At the CCSD(T)//ωB97X-D3(BJ) level, gaseous AsHCl2 (name: dichloroarsine) shows a vertical ionization energy of 10.44 eV.
At the CCSD(T)//ωB97X-D3(BJ) level, gaseous AlH(NEtMe2) (name: (ethyldimethylamine)hydridoaluminium) (remark: not checked against measurements) shows a vertical ionization energy of 6.54 eV and an adiabatic ionization energy of 6.15 eV.
According to PBE0-D3(BJ)//ωB97X-D3(BJ), gaseous Ir(OH) (name: hydroxoiridium) (remark: not checked against measurements; not a one-electron transition, so may not be a spectrum's first strong band) has a vertical ionization energy of 8.69 eV and a vertical electron affinity of 1.26 eV.
According to CCSD(T)//ωB97X-D3(BJ), gaseous Ru(CO)(NH3) (name: ammine(carbonyl)ruthenium) (remark: not checked against measurements) has a vertical ionization energy of 6.71 eV.
At the B2GP-PLYP-D3(BJ)//ωB97X-D3(BJ) level, gaseous PH2(tBu) (name: (tert-butyl)phosphine) shows a vertical ionization energy of 9.15 eV.
At the B2GP-PLYP-D3(BJ)//ωB97X-D3(BJ) level, gaseous Al(O2CH)3 (name: tris(formato)aluminium) (remark: not checked against measurements; an electronic state is unsure) shows a vertical ionization energy of 12.18 eV.
At the PBE0-D3(BJ)//ωB97X-D3(BJ) level, gaseous AlMe(PH3) (name: methyl(phosphine)aluminium) (remark: not checked against measurements) shows a vertical ionization energy of 6.96 eV and an adiabatic ionization energy of 6.47 eV.
At the PBE0-D3(BJ)//ωB97X-D3(BJ) level, gaseous CrCl (name: chromium monochloride) (remark: not checked against measurements) shows a vertical ionization energy of 8.42 eV, an adiabatic ionization energy of 8.34 eV and a vertical electron affinity of 1.03 eV.
According to PBE0-D3(BJ)//ωB97X-D3(BJ), gaseous HfCl3(OPh) (name: trichloro(phenoxo)hafnium) (remark: not checked against measurements) has a vertical ionization energy of 8.83 eV, an adiabatic ionization energy of 8.41 eV, a vertical electron affinity of 0.23 eV, an adiabatic electron affinity of 0.91 eV and an anion vertical detachment energy of 2.29 eV.
At the PBE0-D3(BJ)//ωB97X-D3(BJ) level, gaseous Co(SiH3)(CO)4 (name: tetracarbonyl(silyl)cobalt) (remark: not checked against measurements; the double hybrid and the other functionals disagree) shows a vertical ionization energy of 8.69 eV, an adiabatic ionization energy of 7.89 eV, a vertical electron affinity of 0.27 eV, an adiabatic electron affinity of 1.01 eV and an anion vertical detachment energy of 2.04 eV.
At the CCSD(T)//ωB97X-D3(BJ) level, gaseous 1,4-C6H4F2 (name: 1,4-difluorobenzene) shows a vertical ionization energy of 9.42 eV and an adiabatic ionization energy of 9.13 eV.
At the PBE0-D3(BJ)//ωB97X-D3(BJ) level, gaseous Al(NEtMe)2 (name: bis(ethylmethylamido)aluminium) (remark: not checked against measurements) shows a vertical ionization energy of 7.12 eV, an adiabatic ionization energy of 5.65 eV, a vertical electron affinity of 0.65 eV, an adiabatic electron affinity of 1.11 eV and an anion vertical detachment energy of 1.43 eV.
According to r²SCAN-D4//ωB97X-D3(BJ), gaseous HfCp(OMe)2 (name: (cyclopentadienyl)dimethoxohafnium) (remark: not checked against measurements) has a vertical ionization energy of 5.85 eV and an adiabatic ionization energy of 5.72 eV.
At the r²SCAN-D4//ωB97X-D3(BJ) level, gaseous AlHI (name: hydridoiodoaluminium) (remark: not checked against measurements) shows a vertical ionization energy of 8.03 eV, a vertical electron affinity of 1.12 eV, an adiabatic electron affinity of 1.66 eV and an anion vertical detachment energy of 2.00 eV.
According to PBE0-D3(BJ)//ωB97X-D3(BJ), gaseous InF(OH) (name: fluoro(hydroxo)indium) (remark: not checked against measurements) has a vertical ionization energy of 9.35 eV, an adiabatic ionization energy of 8.35 eV, a vertical electron affinity of 2.21 eV, an adiabatic electron affinity of 2.68 eV and an anion vertical detachment energy of 3.03 eV.
According to B2GP-PLYP-D3(BJ)//ωB97X-D3(BJ), gaseous InMe(OAc) (name: (acetato)(methyl)indium) (remark: not checked against measurements) has a vertical ionization energy of 7.56 eV, an adiabatic ionization energy of 6.47 eV, a vertical electron affinity of 1.29 eV, an adiabatic electron affinity of 1.81 eV and an anion vertical detachment energy of 2.26 eV.
At the B2GP-PLYP-D3(BJ)//ωB97X-D3(BJ) level, gaseous SiHBr (name: bromosilylene) shows a vertical ionization energy of 9.22 eV and an adiabatic ionization energy of 8.88 eV.
At the PBE0-D3(BJ)//ωB97X-D3(BJ) level, gaseous MoH2F4 (name: tetrafluorodihydridomolybdenum) (remark: not checked against measurements) shows a vertical ionization energy of 11.83 eV, an adiabatic ionization energy (the cation is rearranged) of 8.24 eV, a vertical electron affinity of 2.73 eV, an adiabatic electron affinity of 3.28 eV and an anion vertical detachment energy of 3.84 eV.
According to CCSD(T)//ωB97X-D3(BJ), gaseous YCl3(C2H4) (name: trichloro(ethylene)yttrium) (remark: not checked against measurements) has a vertical ionization energy of 11.24 eV, a vertical electron affinity of 0.77 eV, an adiabatic electron affinity of 1.79 eV and an anion vertical detachment energy of 2.61 eV.
According to r²SCAN-D4//ωB97X-D3(BJ), gaseous SiOFBr (name: bromofluorooxosilicon) (remark: this method's mean absolute error is over its lab check's limit) has a vertical ionization energy of 11.12 eV.
At the B2GP-PLYP-D3(BJ)//ωB97X-D3(BJ) level, gaseous CHBr (name: bromomethylene) (remark: a ground state's spin is unsure) shows a vertical ionization energy of 9.41 eV and an adiabatic ionization energy of 8.84 eV.
At the CCSD(T)//ωB97X-D3(BJ) level, gaseous Si(NCO) (name: (isocyanato)silicon) (remark: not checked against measurements) shows a vertical ionization energy of 7.08 eV, an adiabatic ionization energy of 6.90 eV, a vertical electron affinity of 1.11 eV, an adiabatic electron affinity of 1.30 eV and an anion vertical detachment energy of 1.44 eV.
According to B2GP-PLYP-D3(BJ)//ωB97X-D3(BJ), gaseous HfMeF3 (name: trifluoro(methyl)hafnium) (remark: not checked against measurements) has a vertical ionization energy of 10.91 eV, an adiabatic ionization energy of 9.95 eV, an adiabatic electron affinity of 0.09 eV and an anion vertical detachment energy of 1.49 eV.
At the PBE0-D3(BJ)//ωB97X-D3(BJ) level, gaseous IrCp(CO)(PMe3) (name: carbonyl(cyclopentadienyl)(trimethylphosphine)iridium) (remark: not checked against measurements) shows a vertical ionization energy of 6.51 eV and an adiabatic ionization energy of 6.24 eV.